Within DFT (LDA), an iron atom occupying a ruthenium lattice site ($\mathrm{Fe_{Ru}}$) in intermetallic TiNbRu$_{2}$ (space group Fm-3m) (1 in 16) (remark: doubtful) is found to have a density of states within about 0.4 eV of the Fermi level of 0.816 states/eV per atom and a spin polarisation near the Fermi level of 8.29 %.
A (101) slab of dicobalt boride (Co$_{2}$B) (space group I4/mcm) (6.4 Å film) was studied in DFT (LDA) (remark: doubtful: it includes the strain energy of another functional's geometry), where its surface energy equals 3.39 J/m2.
A (001) slab of intermetallic MoPt$_{2}$ (space group Immm) (4.2 Å film) was studied in MEAM (force field), where its surface energy equals 2.89 J/m2.
Al6PSb3As2 (space group Pm) was studied in mBJ, where its hole mass (harmonic mean over directions) equals 0.276 m_e.
A neutral Ni vacancy in Li2NiIn (space group F-43m) (32-atom cell) was studied in DFT-PBEsol, where its density of states within about 0.4 eV of the Fermi level equals 0.433 states/eV per atom.
Within DFT-PBE, a neutral nitrogen interstitial ($\mathrm{N_{i}}$) in titanium(III) nitride (TiN) (space group I4/mmm) (under -4.5% of biaxial strain in the (001) plane, 32-atom cell) is found to have a density of states within about 0.4 eV of the Fermi level of 0.334 states/eV per atom.
Within PBE+D3(BJ), a two-dimensional crystal of BiSb$_{3}$Se$_{3}$Te$_{3}$ (space group Cm) (2 layers) is found to have a cleavage energy of 0.44 J/m2.
A (100) slab of alpha-yttrium dicarbide (9.1 Å film) was studied in DFT-PBEsol (remark: doubtful), where its density of states within about 0.2 eV of the Fermi level equals 0.324 states/eV per atom.
Within PBE+D3(BJ), hafnium platinum sulfide (HfPt$_{2}$S$_{6}$) (space group C2/m) is found to have a mean spacing of the layers of 5.458 Å.
A (11-20) slab of lanthanum yttriate (LaYO$_{3}$) (space group P3m1) (7.6 Å film) was studied in HSE06@PBE, where its ionization potential equals 5.35 eV.
A (010) slab of intermetallic CoPt$_{2}$Ni$_{2}$ (space group Imm2) (7.2 Å film) was studied in PET-OMat-S (machine-learned potential), where its surface energy equals 2.17 J/m2.
Within DFT-PBE, a (110) slab of intermetallic IrCuAl$_{2}$ (space group P4/mmm) (8.4 Å film) is found to have a density of states within about 0.2 eV of the Fermi level of 0.423 states/eV per atom.
Within revPBE, a (010) slab of GeSi$_{2}$N$_{4}$ (space group P2$_{1}$/m) (7.4 Å film) (remark: doubtful: it includes the strain energy of another functional's geometry) is found to have a surface energy of 2.23 J/m2.
A chlorine atom occupying an oxygen lattice site ($\mathrm{Cl_{O}}$) (next to 3 Mg and 2 Zn) in magnesium zinc oxide (MgZnO$_{2}$) (space group P-6m2) (1 in 16) was studied in SevenNet-l3i5 (machine-learned potential), where its substitution energy equals 3.75 eV.
Within DFT-PBEsol, a neutral indium vacancy defect ($\mathrm{Vac_{In}}$) in Zr$_{2}$InC MAX phase (32-atom cell, from the pure elements) is found to have a formation energy of 2.75 eV.
Within PBE+D3(BJ), a two-dimensional crystal of Sc$_{2}$Sb$_{2}$S$_{3}$Te$_{3}$ (space group Cm) (2 layers) (remark: doubtful) is found to have an electron affinity of 4.19 eV.